First-principles data

pristine Cu(111), S atom (bonded to 2 C, and to 2 Cu of the surface) of intact adsorbed Et2S, adsorbed at an areal density of 1.14/nm² | r²SCAN ΔSCF on r²SCAN+rVV10 geometries (remark: its lab check passed, but had no case like this) | E_B(S 2p3/2) (E_F = 0, calibrated to one experimental line) 163.69 eV
bare 4H-SiC(11-20), C atom (bonded to 3 H and C; one of 2 alike) of intact adsorbed acetylacetone (enol), coverage 0.93 per nm² | r²SCAN ΔSCF on r²SCAN+rVV10 geometries (remark: at best metastable, as a reacted form is lower) | C 1s binding energy (referenced to the vacuum level of the adsorbate-free surface, calibrated to one measured line) 289.50 eV | C 1s core-level shift with respect to the substrate line 1.69 eV | C 1s initial-state shift vs. the substrate line 0.10 eV | screening component of the substrate-referenced carbon 1s binding-energy shift 1.59 eV
InP (110) surface, otherwise clean, reaction In(CH3)2* → InCH3* + CH3(g) (desorption of a radical) at a surface P atom, 1.47 nm² surface cell | r²SCAN+rVV10 (remark: not checked against measurements; includes a rearrangement of the surface) | desorption energy (E_des) 2.20 eV
P-3m1 hexagonal La2O3 (0001) film, free-standing, 4 cation layers, 2 O added as peroxide to each face per 53 Å² cell, 2×2, Miller indices referred to a 3.9 × 3.9 × 6.1 Å cell | LDA on r²SCAN+rVV10 geometries (remark: not checked against measurements) | E_surf (mean of both faces, relative to the crystal and free O2 at 0 K) 0.73 J/m² | excess energy over bulk hexagonal (P-3m1) and gas-phase O2 at 0 K 303.6 meV per cation | energy change on O2 uptake by the bare film to form peroxide, per oxygen atom added (negative if favored) -0.397 eV | abs. face-to-face vacuum-level offset 0.00 eV
gas-phase ion-pair formation e⁻ + SnMe2(tBu) → SnMe(tBu)⁺ + CH3⁻ + e⁻ | CCSD(T)//ωB97X-D3(BJ) (remark: not checked against measurements) | 0 K thermochemical threshold energy 8.94 eV
hexagonal germanium(IV) oxide, pair made of a H interstitial defect and N on the O site, charge +1, C1 symmetry, local vibrational mode: the 2nd highest of 3, a bend or wag of H across its bond to N | r²SCAN | ν_harm(¹⁵N) − ν_harm(¹⁴N) for isotopic substitution of the defect N -5.0 cm-1
single S atom inserted into amorphous Ta36Si14N50, single cell, lowest-energy site, Ta neighbors at 2.43, 2.48, 2.50 and 2.64 Å, no ZPE | PBEsol on rescaled r²SCAN geometries (remark: not checked against measurements; a most stable site has a host atom moved to another place, and a lower one may have been missed; a learned potential made the glass) | dissolution energy per atom from gaseous triplet S2 at the most stable site -2.62 eV
tantalum(III) nitride (No. 187), free-standing 1.3 nm thick (0001) film, 9 atomic planes, Ta termination on each side, ordered N adsorption on the top surface at 6.7 atoms nm⁻², [1-100] transport at 300 K | RPBE on rescaled r²SCAN geometries (remark: not checked against measurements; a slightly lower magnetic state may exist) | conductance per unit width in the ballistic limit 6.93 G₀/nm | Sharvin conductance per unit cross section G_Sh/A 0.410 ×10¹⁵ S/m² | ratio of ballistic conductance per cross-sectional area to that of the bulk 9.91 | CRTA conductivity divided by the bulk value at identical τ 8.43
the fourth transition state in the aqueous cleavage of the Si-Si bond of SiH2(OH)-SiH3 (a cluster model of silicon) by HF2⁻ with NH4⁺, 3 further explicit waters, etchant at 1 mol/L, its parts already together, associative path; at this point: H transfer | B3LYP-D4/C-PCM | Si–Si_LG distance (LG: leaving group) 4.332 Å | imaginary-mode frequency ν_i (magnitude) 794 cm-1
Sn6 cluster adsorbed on clean ZrN(100), most stable of the structures adsorbed flat | r²SCAN+rVV10 (remark: the flat form isn't level) | min. d(Sn–Sn), intracluster 2.86 Å | minimum distance to surface N atoms 2.33 Å | net atomic charge summed over the cluster, Bader method -1.63 e | net Hirshfeld spin moment of the cluster 0.0 μB | cluster/support interaction energy with the isolated cluster kept at its adsorbed geometry (positive for attraction) 11.33 eV
one Hf adatom at the triangular-microfaceted B step of the Zn(0001) surface | transition-state theory on PBEsol (remark: the same calculation in r2SCAN+rVV10 missed its lab check on barriers; probably depends on the cell's size; the prefactor is assumed, and may be tenfold off) | terrace diffusion hop rate per path at 25 °C 0.0022 s⁻¹ | terrace diffusion hop rate per path at 100 °C 3.5 s⁻¹ | terrace diffusion hop rate per path at 250 °C 17000 s⁻¹ | terrace diffusion hop rate per path at 400 °C 2e+06 s⁻¹
Pd on Zr's site in amorphous ZrB2, mean over sites | r²SCAN (remark: a learned potential made the glass) | Pd Bader charge -0.39 e | volume assigned to palladium by Bader partitioning of the charge density 17.4 Å3 | on-site magnetic moment of Pd 0 μB | first-neighbour distance of the Pd atom 2.22 Å
bare (10-10) facet of hexagonal wurtzite ZnO, surface Zn atom (bonded to 3 O, and to N of the adsorbate; 0.1 Å above the adsorbate-free surface's top heavy atom; one of 2 alike) beside the adsorbed product of the step ZrCp(NMe2)3 → Zr(C5H5)(NMe2)2* + NMe2*, adsorbed at an areal density of 0.75/nm² | r²SCAN on r²SCAN+rVV10 geometries (remark: the product may have lower forms) | ground-state QTAIM charge of Zn 1.23 e | final-state Bader charge of Zn, including the core-hole charge 1.78 e
the gas-phase reaction Mg(C5Me5)2 → Mg(C5Me5) + C5Me5 | a collision-limit estimate on r²SCAN-D4//PBE0-D3(BJ) (remark: not checked against measurements) | common logarithm of an upper bound on the high-pressure-limit rate constant in s⁻¹ at 200 °C -11.6 | common logarithm of an upper bound on the high-pressure-limit rate constant in s⁻¹ at 300 °C -5.9 | common logarithm of an upper bound on the high-pressure-limit rate constant in s⁻¹ at 400 °C -2.0
amorphous In-Ga-Zn-O (In:Ga:Zn = 1:3:6), Zn atom (bonded to 4 O; 3.30 Å from the defect) at an O vacancy (charge +2; the missing O was bonded to 1 Ga and 3 Zn; nearest metals Zn at 1.7 Å, Ga at 2.3 Å, Ga at 2.6 Å, Zn at 2.8 Å and Zn at 2.8 Å) | r²SCAN (remark: such values missed their lab check; a learned potential made the glass; includes a lasting rearrangement of the glass) | ⁶⁷Zn quadrupolar coupling constant C_Q -20.6 MHz | quadrupole asymmetry parameter η 0.56
H-covered Si(110), reaction H* + H* → H2(g) (recombinative desorption) at two top atoms that face each other across a trough (Ge-H and Ge-H), 1.25 nm² cell | RPBE//r²SCAN+rVV10 (remark: r2SCAN+rVV10 missed its lab check on barriers) | E_a 1.68 eV | reverse barrier from the adsorbed products 0.26 eV